Simulation summary

[optB88-vdW//r2SCAN+rVV10] MoOCl4-reacted amorphous WO3 (4.1 OH/nm², tungsten native-oxide model), i.e. after O-H* + MoOCl4 → O-MoOCl3* + HCl, reaction MoOCl3* + H2 → MoHCl3(OH)*, simulation cell cross-section 1.46 nm² (remark: not checked against measurements; one patch of a glass that a learned potential made; the precursor's own reaction is doubtful): TS energy relative to separated reactants = 2.07 eV, adsorbed-product state energy with respect to the isolated reactants = 0.72 eV
[optB88-vdW//r2SCAN+rVV10] a-HfO2 surface covered with fluorine at 6.7 atoms/nm², tetrakis(dimethylamido)hafnium adsorbed, simulation cell cross-section 1.19 nm² (remark: not checked against measurements; one patch of a glass that a learned potential made; the slab has a lower form): energy change on adsorption of the intact molecule (negative if bound) = -2.75 eV
[transition-state theory on r2SCAN+rVV10] bare Ru(10-10) slab, bis(ethylcyclopentadienyl)ruthenium adsorbed on a full inhibitor layer of (dimethylamino)trimethylsilane (bound by SiMe3(NMe2) → SiC5H14N* + ½ H2; 2.2 per nm²), less one molecule per cell,, simulation cell cross-section 0.92 nm² (remark: not checked against measurements; crowded by its periodic images; its electronic state is in doubt; r2SCAN+rVV10's magnetism here may be an artefact; with estimated vibrations): molecular desorption activation energy from the local Arrhenius slope at 250 °C = 1.31 eV, log10 of the prefactor of molecular desorption in s⁻¹ at 250 °C = 18.2, log10 of the first-order rate constant for molecular desorption in s⁻¹ at 150 °C = 2.6, log10 of the first-order rate constant for molecular desorption in s⁻¹ at 250 °C = 5.6, log10 of the first-order rate constant for molecular desorption in s⁻¹ at 350 °C = 7.6
[transition-state theory on r2SCAN+rVV10] pristine NiAl(110), reaction MoO2Cl2 → MoO2Cl2* (between the inhibitors) at a full inhibitor layer of butanethiol (bound by BuSH → C4H9S* + ½ H2; 6.5 per nm²), less one molecule per cell,, lateral cell area 0.92 nm², under 10 Pa of gas (remark: not checked against measurements; from a constrained structure, not a true saddle; the adsorbed precursor is ionized, so this holds only at about one per cell; the reference layer relaxed to a lower form; the top may be a constrained point on the way into the layer; with estimated vibrations): log10(r_net / s⁻¹) per site at 250 °C, competing reactions neglected = -1.6, log10(r_net / s⁻¹) per site at 400 °C, competing reactions neglected = -1.3, log10(r_net / s⁻¹) per site at 550 °C, competing reactions neglected = -1.1
[rev-vdW-DF2//r2SCAN+rVV10] amorphous InGaZnO4 with 6.9 OH per nm², reaction O-H* + Hf(OtBu)4 → O-Hf(OtBu)3* + tBuOH (Hf(OtBu)4 = tetrakis(tert-butoxo)hafnium), 2.33 nm² cell (remark: r2SCAN+rVV10 missed its lab check on barriers; includes a rearrangement of the surface; one patch of a glass that a learned potential made; the adsorbed molecule has a nearly broken bond; the slab has a lower form): Ea from the adsorbed state = 0.19 eV
[transition-state theory on optB88-vdW//r2SCAN+rVV10] pristine TiN(100), reaction [C2H2N3]* + Mo(CO)6 → [C2H2N3]Mo(CO)5* + CO at a full inhibitor layer of 1,2,4-triazole (bound by triazole → C2H2N3* + ½ H2; 5.6 per nm²), less one molecule per cell,, lateral cell area 1.78 nm², under 10 Pa of gas (remark: not checked against measurements; from a constrained structure, not a true saddle; with estimated vibrations): log10(r_net / s⁻¹) per site at 150 °C, competing reactions neglected = -8.2, log10(r_net / s⁻¹) per site at 250 °C, competing reactions neglected = -7.0, log10(r_net / s⁻¹) per site at 350 °C, competing reactions neglected = -6.2
[transition-state theory on optB88-vdW//r2SCAN+rVV10] OH/H-terminated Si0.5Ge0.5(100) (Si-OH and Ge-H on every dimer, alternating from side to side along the row), tetrakis(dimethylamido)hafnium adsorbed, lateral cell area 1.22 nm², under 10 Pa of gas (remark: not checked against measurements; one random arrangement of the alloy): common logarithm of the fraction of sites occupied by the intact molecule at equilibrium at 250 °C, disregarding reactions = -9.4
[optB88-vdW//r2SCAN+rVV10] wurtzite CoO(0001) with 5.7 bridging OH per nm² (a model of cobalt's native oxide), carrying the product of RuCp2 → C10H9Ru* + H* (by C-H scission, and then H2O leaves to the gas, taking the surface's OH with it), reaction Ru(C5H5)(C5H4)* + H2 → RuH(C5H4)* + CpH, simulation cell cross-section 1.40 nm² (remark: not checked against measurements; the precursor's own reaction is doubtful; this method nearly closes the oxide's gap): Ea from the adsorbed state = 1.93 eV, TS energy relative to separated reactants = 1.83 eV, adsorbed-product state energy with respect to the isolated reactants = 1.74 eV, ΔE, separated reactants → separated products = 2.49 eV, desorption energy of the gaseous by-product = 0.75 eV
[rev-vdW-DF2//r2SCAN+rVV10] H-terminated Si(100)-(2×1), one H per surface dimer atom, reaction Ru(acac)2(CO)2 → Ru(acac)(CO)2* + acac* (opening one of the surface's Si-Si bonds; Ru(acac)2(CO)2 = bis(acetylacetonato)dicarbonylruthenium), simulation cell cross-section 2.36 nm² (remark: not checked against measurements; other bonds change too): adsorbed-product state energy with respect to the isolated reactants = 0.44 eV
[transition-state theory on optB88-vdW//r2SCAN+rVV10] bare W(110), reaction [C4H9S]* + HfCpCl3 → Cl* + [C4H9S]Hf(C5H5)Cl2 (HfCpCl3 = trichloro(cyclopentadienyl)hafnium) at a full inhibitor layer of butanethiol (bound by BuSH → C4H9S* + ½ H2; 6.1 per nm²), less one molecule per cell,, 1.48 nm² cell, gas at 10 Pa (remark: not checked against measurements; from a constrained structure, not a true saddle; the reference layer relaxed to a lower form; the separated products may be too high; with estimated vibrations): log10(r_net / s⁻¹) per site at 150 °C, competing reactions neglected = -18.1, log10(r_net / s⁻¹) per site at 250 °C, competing reactions neglected = -15.0, log10(r_net / s⁻¹) per site at 350 °C, competing reactions neglected = -12.8
[transition-state theory on optB88-vdW//r2SCAN+rVV10] (3 OH + 1 H2O) per 4 top Ga atoms on GaN(0001), Mo(CO)6 adsorbed, simulation cell cross-section 1.05 nm² (remark: not checked against measurements; the polar slab has an unscreened field; the slab has a lower form): log10 of the first-order rate constant for molecular desorption in s⁻¹ at 150 °C = 11.8, log10 of the first-order rate constant for molecular desorption in s⁻¹ at 250 °C = 12.7
[optB88-vdW//r2SCAN+rVV10] low-cristobalite SiO2(101) carrying 4.9 surface-bound OCH3 species per nm², reaction C-H* + RuO4 → C-(RuO4·H)*, simulation cell cross-section 1.63 nm² (remark: r2SCAN+rVV10 missed its lab check on barriers): Ea from the adsorbed state = 0.96 eV, TS energy relative to separated reactants = 0.43 eV